DFT results

[PBEsol] pre-perovskite TiPbO3, ε_biax = +2.25% in the (001) plane, all other strains zero: mean distance to the nearest neighbour = 1.920 Å, shortest distance from Ti to its first shell of neighbours = 1.777 Å, longest distance from Ti to its first shell of neighbours = 1.954 Å
[PBE+D3(BJ)] Na2Cs2OBr2 (space group I4/mmm), lattice parameters set to Rb2Na2OBr2 values: mean distance to the nearest neighbour = 2.491 Å, mean distance from the Cs site to its 2 nearest neighbours = 2.774 Å
[r2SCAN] MoIrO5 (space group Pmma), +2.4% shear deformation between [001] and [010] (remark: doubtful: the cell may not be fully relaxed): mean distance to the nearest neighbour = 1.892 Å, shortest distance from O to its first shell of neighbours = 1.840 Å
[PBE] Cd2AsCl, two-dimensional crystal: mean distance to the nearest neighbour = 2.643 Å, height between the outermost atoms = 3.749 Å, lattice constant a = 4.486 Å, mean distance from the Cl site to its 3 nearest neighbours = 2.808 Å
[PBEsol] Hf4Se7Te (space group Cm), on the lattice of Pt4Se7Te: mean distance to the nearest neighbour = 2.590 Å, mean distance from the Hf site to its 6 nearest neighbours = 2.616 Å
[PBEsol] Sc2ZnGeO6 (space group I4/m), lattice parameters set to ZnGa2GeO6 values: mean distance to the nearest neighbour = 1.883 Å, mean distance from the Sc site to its 4 nearest neighbours = 2.114 Å
[PBEsol] Sn3Sr2BaO9 (space group P4/mmm), lattice parameters set to BaSr2Ti3O9 values: mean distance to the nearest neighbour = 2.117 Å, mean distance from the Sn site to its 6 nearest neighbours = 1.961 Å
[PBEsol] ordered MnS0.5Se0.5 (space group P3m1), ε_biax = +1.6% in the (10-10) plane, all other strains zero (remark: not the ground state): mean distance to the nearest neighbour = 2.452 Å, shortest distance from Mn to its first shell of neighbours = 2.420 Å, longest distance from Mn to its first shell of neighbours = 2.568 Å
[PBEsol] Cd2ZnSeTe2 (space group P3m1), +1.6% biaxial strain in the (10-10) plane, other dimensions held: mean distance to the nearest neighbour = 2.668 Å, shortest distance from Cd to its first shell of neighbours = 2.657 Å, longest distance from Cd to its first shell of neighbours = 2.845 Å
[r2SCAN] NbScO4 (space group Cmmm), +1.2% shear deformation between [100] and [001]: mean distance to the nearest neighbour = 1.996 Å, shortest distance from Nb to its first shell of neighbours = 1.952 Å, longest distance from Nb to its first shell of neighbours = 2.021 Å
[PBE] GeWO5 (space group I4mm), on the lattice of NbWO5: mean distance to the nearest neighbour = 1.900 Å, mean distance from the Ge site to its 5 nearest neighbours = 1.925 Å
[PBE] MoGe (space group P2_13), ε_biax = +2% in the (001) plane, all other strains zero: mean distance to the nearest neighbour = 2.530 Å, shortest distance from Ge to its first shell of neighbours = 2.530 Å, longest distance from Ge to its first shell of neighbours = 3.149 Å
[PBE+D3(BJ)] TiS2 (space group P6_3mc), lattice parameters set to SnS2 values: mean distance to the nearest neighbour = 2.487 Å, mean distance from the Ti site to its 6 nearest neighbours = 2.487 Å
[PBE] GaIn2N3 (space group P-3m1), on the lattice of AlIn2N3: mean distance to the nearest neighbour = 2.233 Å, mean distance from the Ga site to its 6 nearest neighbours = 2.173 Å
[PBEsol] MnTiSr2O6 (space group P4/mmm), +2.4% uniaxial deformation along [110], cell otherwise fixed (remark: not the ground state): mean distance to the nearest neighbour = 2.071 Å, shortest distance from Ti to its first shell of neighbours = 1.948 Å, longest distance from Ti to its first shell of neighbours = 1.954 Å
[PBE] TiZrBa2O6 (space group P4/mmm), ε_biax = +2% in the (110) plane, all other strains zero: mean distance to the nearest neighbour = 2.227 Å, shortest distance from Zr to its first shell of neighbours = 2.097 Å, longest distance from Zr to its first shell of neighbours = 2.203 Å
[PBE] ordered Sn0.5Ge0.5Te, two-dimensional crystal: mean distance to the nearest neighbour = 2.829 Å, height between the outermost atoms = 3.048 Å, lattice constant a = 4.378 Å, lattice constant b = 4.581 Å, mean distance from the Te site to its first shell of neighbours = 3.021 Å
[PBE+D3(BJ)] Pt2SnS6 (space group P-3m1), ε_biax = +2% in the (0001) plane, all other strains zero: mean distance to the nearest neighbour = 2.473 Å, shortest distance from Sn to its first shell of neighbours = 2.586 Å, longest distance from Sn to its first shell of neighbours = 2.586 Å
[PBE] Fe5Pt3 (space group Im-3m), on the lattice of Fe5Co3: mean distance to the nearest neighbour = 2.470 Å, mean distance from the Pt site to its 8 nearest neighbours = 2.470 Å
[PBEsol] SnSTe, two-dimensional crystal: mean distance to the nearest neighbour = 2.786 Å, height between the outermost atoms = 3.991 Å, lattice constant a = 3.576 Å, mean distance from the Sn site to its 6 nearest neighbours = 2.890 Å
[r2SCAN] HfSiC2 (space group P3m1), lattice parameters set to TiSiC2 values: mean distance to the nearest neighbour = 1.903 Å, mean distance from the Hf site to its 4 nearest neighbours = 2.053 Å
[PBEsol] AgNiY2Mg (space group Cmmm), ε_biax = +4.5% in the (100) plane, all other strains zero: mean distance to the nearest neighbour = 2.833 Å, shortest distance from Ni to its first shell of neighbours = 2.524 Å, longest distance from Ni to its first shell of neighbours = 3.234 Å
[PBE] ordered In0.5Ga0.5N (space group P3m1), +3% shear deformation between [11-20] and [1-100]: mean distance to the nearest neighbour = 2.026 Å, shortest distance from N to its first shell of neighbours = 1.947 Å, longest distance from N to its first shell of neighbours = 2.200 Å
[PBEsol] LuScO3 (space group R-3c), lattice parameters set to YLuO3 values: mean distance to the nearest neighbour = 2.048 Å, mean distance from the Sc site to its 3 nearest neighbours = 1.999 Å
[PBEsol] SnZrSe4 (space group I-4), ε_biax = +4.5% in the (110) plane, all other strains zero: mean distance to the nearest neighbour = 2.545 Å, shortest distance from Sn to its first shell of neighbours = 2.558 Å, longest distance from Sn to its first shell of neighbours = 2.562 Å
[PBEsol] In2Cu3ScO6 (space group C2/m), ε_biax = +2.4% in the (001) plane, all other strains zero: mean distance to the nearest neighbour = 1.923 Å, shortest distance from Cu to its first shell of neighbours = 1.831 Å, longest distance from Cu to its first shell of neighbours = 1.840 Å
[r2SCAN] Ti3VSi2Ge2 (space group Pm), lattice parameters set to HfTi3Si2Ge2 values: mean distance to the nearest neighbour = 2.549 Å, mean distance from the V site to its 7 nearest neighbours = 2.685 Å
[PBEsol] Zr5C2N3 (space group R-3m), ε_biax = +2.4% in the (0001) plane, all other strains zero: mean distance to the nearest neighbour = 2.326 Å, shortest distance from C to its first shell of neighbours = 2.327 Å, longest distance from C to its first shell of neighbours = 2.338 Å
[PBE] TiGeSi (space group F222), +3% uniaxial deformation along [001], cell otherwise fixed: mean distance to the nearest neighbour = 2.649 Å, shortest distance from Si to its first shell of neighbours = 2.644 Å, longest distance from Si to its first shell of neighbours = 2.858 Å
[PBEsol] CrWO6, two-dimensional crystal: mean distance to the nearest neighbour = 1.718 Å, height between the outermost atoms = 6.086 Å, lattice constant a = 3.581 Å, lattice constant b = 3.837 Å, mean distance from the Cr site to its 5 nearest neighbours = 1.834 Å
[PBEsol] SnPb2Ge3 (space group I-4m2), +4.5% uniaxial strain along [100], other dimensions held: mean distance to the nearest neighbour = 2.730 Å, shortest distance from Ge to its first shell of neighbours = 2.695 Å, longest distance from Ge to its first shell of neighbours = 2.782 Å
[rev-vdW-DF2] PbS (space group Immm), lattice parameters set to SnS values: mean distance to the nearest neighbour = 2.848 Å, mean distance from the Pb site to its 3 nearest neighbours = 2.884 Å